First-principles data

compound  case  method  remark  mean E − E_VBM of the Ti d level in the CB [eV]  energy above the valence band edge of the bottom of the conduction-band Ti d level [eV]  E_max(Ti d level in CB) − Ev [eV]  occupied fraction of the conduction-band titanium d level [%]  Ti weight (Ti d level in CB) [%]
P63mc 4H-SiC with 2.78% Ti occupancy of the C sublattice (1.3×10²¹ cm⁻³)  periodic array of neutral dopants, site beside 4 Si (quasi-cubic), at the undoped r2SCAN lattice, site symmetry m, no spin-orbit coupling  LAK on r²SCAN geometries  not checked against measurements  3.45  3.04  5.51  0.0  48
Si (Fd-3m) with Ti on 0.781% of the Si sites (3.9×10²⁰ cm⁻³)  periodic array of neutral dopants, at the undoped r2SCAN lattice, no spin-orbit coupling  TASK on r²SCAN geometries  not checked against measurements  1.49  0.97  2.21  0.0  53